First-principles data

Within r2SCAN meta-GGA, ordered W0.75Mo2.25Ge (Pm) is found to have a heat of formation of -0.1 eV per atom.